PET-OMat-S (machine-learned potential) gives VPtGe [P2₁/m, #11] ((100) in-plane biaxial strain of +3%) an elastic strain energy of 16.39 meV atom⁻¹ and a ⟨σ∥⟩ (tension positive) of 5.461 GPa. SevenNet-0 (machine-learned potential) predicts that IrSbP [P2₁/c, #14] (+3% biaxial (001) strain at constant perpendicular cell length) has an elastic strain energy of 28.95 meV atom⁻¹ and a ⟨σ∥⟩ (tension positive) of 7.366 GPa. PBEsol predicts that SrCuO₆I [P312, #149] (uniaxial [1-100] strain of +1.5%) (remark: doubtful: two programs disagree under PBEsol) has an elastic strain energy of 1.227 meV atom⁻¹ and a uniaxial stress σ (positive in tension) of 1.937 GPa. r²SCAN gives AlB₂N₃ [Imm2, #44] (uniaxial [010] strain of -1.5%) an elastic strain energy of 3.295 meV atom⁻¹ and a uniaxial stress σ (positive in tension) of -9.423 GPa. r²SCAN+D3(BJ) predicts that beta-GaSe [P63/mmc] (+1.5% uniaxial strain along [1-100]) has an elastic strain energy of 1.620 meV atom⁻¹ and a uniaxial stress σ (positive in tension) of 1.395 GPa. r²SCAN+D3(BJ) predicts that HfZrTiS₆ [P3m1, #156] (+1.5% axial strain along [11-20] at fixed cross-section) has an elastic strain energy of 2.169 meV atom⁻¹ and a uniaxial stress σ (positive in tension) of 2.131 GPa. PBEsol predicts that Na [Im-3m] (-0.75% biaxial strain in the (111) plane) (remark: doubtful: the k-mesh, or the interpolation on it, may be too coarse) has an elastic strain energy of 0.135 meV atom⁻¹. rev-vdW-DF2 predicts that cinnabar (HgS) ((0001) in-plane biaxial strain of +2%) has an elastic strain energy of 1.809 meV atom⁻¹ and a ⟨σ∥⟩ (tension positive) of 0.567 GPa. PET-OMAD-S (machine-learned potential) predicts that Cs₂PtCl₂Br₂ [Pmm2, #25] (-3% biaxial (001) strain at constant perpendicular cell length) has an elastic strain energy of 6.244 meV atom⁻¹ and a ⟨σ∥⟩ (tension positive) of -0.955 GPa. PET-MAD-S 1.6 (machine-learned potential) predicts that A-type Y2O3 [P-3m1] (+2.4% biaxial strain in the (0001) plane) has an elastic strain energy of 13.49 meV atom⁻¹ and a ⟨σ∥⟩ (tension positive) of 6.450 GPa. PET-OMat-S (machine-learned potential) gives In₄Ga₃P₃As₄ [R3m, #160] (uniaxial [0001] strain of -1.5%) an elastic strain energy of 1.850 meV atom⁻¹ and a uniaxial stress σ (positive in tension) of -1.526 GPa. r²SCAN predicts that HfZr₂C₃ [P3m1, #156] ((0001) in-plane biaxial strain of +0.8%) has an elastic strain energy of 1.563 meV atom⁻¹ and a ⟨σ∥⟩ (tension positive) of 1.903 GPa.